Computed values

Within r2SCAN, CoNi in Pnma is found to have a ΔHf of -0.02 eV per atom.

Within HSE06, lithium dititanate in C2/m is found to have a calculated smallest direct gap of 5.04 eV and a calculated band gap in the presence of spin-orbit coupling of 5.04 eV.